{"compound": "Ca2O7V2", "space_group": "No. 12", "method": "MACE-MPA-0 (machine-learned potential)", "volume [Å3/atom]": 15.5}